compound, space group, method, result
C15 NpNi₂, -, r²SCAN, plasma frequency 2.04 eV; rms Fermi velocity 2.26 ×10⁵ m/s; resistivity times mean free path 31.5 ×10⁻¹⁶ Ω m²
trigonal TiVGaN, P3̄m1, r²SCAN, plasma frequency 3.47 eV; rms Fermi velocity 3.60 ×10⁵ m/s; resistivity times mean free path 15.6 ×10⁻¹⁶ Ω m²; lowest plasma frequency 1.92 eV; highest plasma frequency 4.03 eV; resistivity times mean free path along best axis 12.1 ×10⁻¹⁶ Ω m²
orthorhombic La₂Si₃, Cmcm, r²SCAN, plasma frequency 3.07 eV; rms Fermi velocity 3.86 ×10⁵ m/s; resistivity times mean free path 23.0 ×10⁻¹⁶ Ω m²; lowest plasma frequency 2.17 eV; highest plasma frequency 3.98 eV; resistivity times mean free path along best axis 15.0 ×10⁻¹⁶ Ω m²
Co4SnSb12, Im-3, r²SCAN, plasma frequency 2.88 eV; rms Fermi velocity 4.36 ×10⁵ m/s; resistivity times mean free path 28.2 ×10⁻¹⁶ Ω m²
hexagonal VCrAlC, P6̄m2, r²SCAN, plasma frequency 2.23 eV; rms Fermi velocity 2.33 ×10⁵ m/s; resistivity times mean free path 25.3 ×10⁻¹⁶ Ω m²; lowest plasma frequency 0.93 eV; highest plasma frequency 2.65 eV; resistivity times mean free path along best axis 18.3 ×10⁻¹⁶ Ω m²
monoclinic Y₃Ag₈, C2/m, r²SCAN, plasma frequency 3.82 eV; rms Fermi velocity 4.63 ×10⁵ m/s; resistivity times mean free path 17.6 ×10⁻¹⁶ Ω m²; lowest plasma frequency 2.95 eV; highest plasma frequency 4.28 eV; resistivity times mean free path along best axis 14.5 ×10⁻¹⁶ Ω m²
SrCo3P2, C2/m, r²SCAN, plasma frequency 2.38 eV; rms Fermi velocity 3.07 ×10⁵ m/s; resistivity times mean free path 28.6 ×10⁻¹⁶ Ω m²; lowest plasma frequency 1.65 eV; highest plasma frequency 3.16 eV; resistivity times mean free path along best axis 18.0 ×10⁻¹⁶ Ω m²
tetragonal LaY₂GaC, P4/mmm, r²SCAN, plasma frequency 1.08 eV; rms Fermi velocity 2.17 ×10⁵ m/s; resistivity times mean free path 100 ×10⁻¹⁶ Ω m²; lowest plasma frequency 0.99 eV; highest plasma frequency 1.24 eV; resistivity times mean free path along best axis 78.4 ×10⁻¹⁶ Ω m²
Sc4P3Se, Cmmm, r²SCAN, plasma frequency 3.99 eV; rms Fermi velocity 7.15 ×10⁵ m/s; resistivity times mean free path 22.3 ×10⁻¹⁶ Ω m²; lowest plasma frequency 3.91 eV; highest plasma frequency 4.08 eV; resistivity times mean free path along best axis 21.4 ×10⁻¹⁶ Ω m²
orthorhombic Ba₂Pd₅As₄, Fmmm, r²SCAN, plasma frequency 3.19 eV; rms Fermi velocity 4.76 ×10⁵ m/s; resistivity times mean free path 24.1 ×10⁻¹⁶ Ω m²; lowest plasma frequency 3.05 eV; highest plasma frequency 3.40 eV; resistivity times mean free path along best axis 21.0 ×10⁻¹⁶ Ω m²
orthorhombic GeAsTe₂, Pmmm, r2SCAN+rVV10, plasma frequency 7.87 eV; rms Fermi velocity 11.0 ×10⁵ m/s; resistivity times mean free path 9.51 ×10⁻¹⁶ Ω m²; lowest plasma frequency 7.72 eV; highest plasma frequency 7.94 eV; resistivity times mean free path along best axis 9.11 ×10⁻¹⁶ Ω m²
rhombohedral Sr₃Zn₂Al₇, R3̄m, r²SCAN, plasma frequency 4.49 eV; rms Fermi velocity 6.77 ×10⁵ m/s; resistivity times mean free path 17.9 ×10⁻¹⁶ Ω m²; lowest plasma frequency 3.72 eV; highest plasma frequency 4.83 eV; resistivity times mean free path along best axis 15.2 ×10⁻¹⁶ Ω m²
CuSnSb2, I-42d, r2SCAN+rVV10, plasma frequency 4.24 eV; rms Fermi velocity 6.11 ×10⁵ m/s; resistivity times mean free path 18.6 ×10⁻¹⁶ Ω m²; lowest plasma frequency 4.22 eV; highest plasma frequency 4.29 eV; resistivity times mean free path along best axis 18.6 ×10⁻¹⁶ Ω m²
cubic Ba₄ZnNb₃O₁₂, Im3̄m, r²SCAN, plasma frequency 1.60 eV; rms Fermi velocity 2.36 ×10⁵ m/s; resistivity times mean free path 46.7 ×10⁻¹⁶ Ω m²; spin polarisation of current 95 %
TiFe4Au, F-43m, r²SCAN, plasma frequency 3.42 eV; rms Fermi velocity 3.74 ×10⁵ m/s; resistivity times mean free path 20.7 ×10⁻¹⁶ Ω m²; spin polarisation of current 63 %
monoclinic Mg₆ZnIn₃, P2₁/m, r²SCAN, plasma frequency 5.95 eV; rms Fermi velocity 8.80 ×10⁵ m/s; resistivity times mean free path 13.2 ×10⁻¹⁶ Ω m²; lowest plasma frequency 5.69 eV; highest plasma frequency 6.19 eV; resistivity times mean free path along best axis 12.1 ×10⁻¹⁶ Ω m²
tetragonal Sr₂Pt₇AlAs₃, I4̄m2, r²SCAN, plasma frequency 2.36 eV; rms Fermi velocity 3.54 ×10⁵ m/s; resistivity times mean free path 33.0 ×10⁻¹⁶ Ω m²; lowest plasma frequency 1.22 eV; highest plasma frequency 2.77 eV; resistivity times mean free path along best axis 24.1 ×10⁻¹⁶ Ω m²
MnRh, Pm-3m, r²SCAN, plasma frequency 3.88 eV; rms Fermi velocity 3.07 ×10⁵ m/s; resistivity times mean free path 11.3 ×10⁻¹⁶ Ω m²
tetragonal Ti₂InSb₃, P4̄m2, r²SCAN, plasma frequency 2.08 eV; rms Fermi velocity 3.86 ×10⁵ m/s; resistivity times mean free path 48.6 ×10⁻¹⁶ Ω m²; lowest plasma frequency 1.46 eV; highest plasma frequency 2.33 eV; resistivity times mean free path along best axis 40.3 ×10⁻¹⁶ Ω m²
hexagonal ZnGa₁₅, P6̄m2, r²SCAN, plasma frequency 8.50 eV; rms Fermi velocity 11.4 ×10⁵ m/s; resistivity times mean free path 8.25 ×10⁻¹⁶ Ω m²; lowest plasma frequency 8.10 eV; highest plasma frequency 9.25 eV; resistivity times mean free path along best axis 7.28 ×10⁻¹⁶ Ω m²
tetragonal Co₂NiAl₃, P4/mmm, r²SCAN, plasma frequency 4.48 eV; rms Fermi velocity 5.34 ×10⁵ m/s; resistivity times mean free path 14.0 ×10⁻¹⁶ Ω m²; lowest plasma frequency 4.48 eV; highest plasma frequency 4.49 eV; resistivity times mean free path along best axis 13.9 ×10⁻¹⁶ Ω m²
BaPt2Cu, R-3m, r²SCAN, plasma frequency 4.98 eV; rms Fermi velocity 6.44 ×10⁵ m/s; resistivity times mean free path 14.0 ×10⁻¹⁶ Ω m²; lowest plasma frequency 2.20 eV; highest plasma frequency 5.90 eV; resistivity times mean free path along best axis 9.96 ×10⁻¹⁶ Ω m²
tetragonal Fe₃Rh₄Ge, P4/mmm, r²SCAN, plasma frequency 3.34 eV; rms Fermi velocity 3.95 ×10⁵ m/s; resistivity times mean free path 18.7 ×10⁻¹⁶ Ω m²; lowest plasma frequency 2.40 eV; highest plasma frequency 4.69 eV; resistivity times mean free path along best axis 9.77 ×10⁻¹⁶ Ω m²
hexagonal BaSrIn₂Sn₂, P6₃/mmc, r²SCAN, plasma frequency 1.35 eV; rms Fermi velocity 4.48 ×10⁵ m/s; resistivity times mean free path 130 ×10⁻¹⁶ Ω m²; lowest plasma frequency 1.03 eV; highest plasma frequency 1.49 eV; resistivity times mean free path along best axis 109 ×10⁻¹⁶ Ω m²